compound, symmetry, functional, remark, bulk elastic modulus [GPa], expt.
Ti4NbN5, C2/m, GFN1-xTB (tight binding), -, 237, -
fcc Co, -, PBE, doubtful, 211, bulk modulus = 187 GPa (fcc)
cubic antiperovskite Ca3AsN, -, PBEsol, -, 65, -
Au3TaS2Te2, Cmm2, LDA, -, 42, -